{"formula": "the gas-phase reaction HfCp(OiPr)3 → HfCp(OiPr)2 + OiPr", "xc": "a collision-limit estimate on r²SCAN-D4//PBE0-D3(BJ)", "remark": "not checked against measurements", "log10 of the upper limit to the high-pressure-limit rate constant (s⁻¹) at 200 °C": -29.5, "log10 of the upper limit to the high-pressure-limit rate constant (s⁻¹) at 300 °C": -20.8, "log10 of the upper limit to the high-pressure-limit rate constant (s⁻¹) at 400 °C": -14.6}
{"formula": "gas-phase reaction MoF3Cl2 → MoF3Cl + Cl", "xc": "a collision-limit estimate on ωB97M(2)//PBE0-D3(BJ)", "remark": "not checked against measurements", "log10 of the upper limit to the high-pressure-limit rate constant (s⁻¹) at 200 °C": -9.9, "log10 of the upper limit to the high-pressure-limit rate constant (s⁻¹) at 300 °C": -5.2, "log10 of the upper limit to the high-pressure-limit rate constant (s⁻¹) at 400 °C": -2.0}
{"formula": "gas-phase reaction TaCl4(dmp) → TaCl4 + dmp", "case": "dmp: 3-dimethylaminopropyl", "xc": "a collision-limit estimate on r²SCAN-D4//PBE0-D3(BJ)", "remark": "not checked against measurements", "log10 of the upper limit to the high-pressure-limit rate constant (s⁻¹) at 200 °C": -9.2, "log10 of the upper limit to the high-pressure-limit rate constant (s⁻¹) at 300 °C": -3.9, "log10 of the upper limit to the high-pressure-limit rate constant (s⁻¹) at 400 °C": -0.1}
{"formula": "gas-phase reaction TiCp2Et2 → TiCp2Et + Et", "xc": "a collision-limit estimate on r²SCAN-D4//PBE0-D3(BJ)", "remark": "not checked against measurements", "log10 of the upper limit to the high-pressure-limit rate constant (s⁻¹) at 200 °C": 4.5, "log10 of the upper limit to the high-pressure-limit rate constant (s⁻¹) at 300 °C": 7.3, "log10 of the upper limit to the high-pressure-limit rate constant (s⁻¹) at 400 °C": 9.3}
{"formula": "gas-phase reaction [ZnFCl]2 → 2 ZnFCl", "xc": "a collision-limit estimate on ωB97M-V//PBE0-D3(BJ)", "remark": "not checked against measurements", "log10 of the upper limit to the high-pressure-limit rate constant (s⁻¹) at 200 °C": 2.7, "log10 of the upper limit to the high-pressure-limit rate constant (s⁻¹) at 300 °C": 5.3, "log10 of the upper limit to the high-pressure-limit rate constant (s⁻¹) at 400 °C": 7.1}
{"formula": "gas-phase reaction CH3F → CH3 + F", "xc": "a collision-limit estimate on CCSD(T)//PBE0-D3(BJ)", "remark": "not checked against measurements", "log10 of the upper limit to the high-pressure-limit rate constant (s⁻¹) at 200 °C": -33.2, "log10 of the upper limit to the high-pressure-limit rate constant (s⁻¹) at 300 °C": -24.4, "log10 of the upper limit to the high-pressure-limit rate constant (s⁻¹) at 400 °C": -18.2}
{"formula": "gas-phase reaction SnMe3(NEtMe) → SnMe3 + NEtMe", "xc": "a collision-limit estimate on CCSD(T)//PBE0-D3(BJ)", "remark": "not checked against measurements", "log10 of the upper limit to the high-pressure-limit rate constant (s⁻¹) at 200 °C": -10.4, "log10 of the upper limit to the high-pressure-limit rate constant (s⁻¹) at 300 °C": -5.2, "log10 of the upper limit to the high-pressure-limit rate constant (s⁻¹) at 400 °C": -1.5}
{"formula": "the gas-phase reaction MgPhCl → MgCl + Ph", "xc": "a collision-limit estimate on CCSD(T)//PBE0-D3(BJ)", "remark": "not checked against measurements", "log10 of the upper limit to the high-pressure-limit rate constant (s⁻¹) at 200 °C": -15.5, "log10 of the upper limit to the high-pressure-limit rate constant (s⁻¹) at 300 °C": -9.6, "log10 of the upper limit to the high-pressure-limit rate constant (s⁻¹) at 400 °C": -5.5}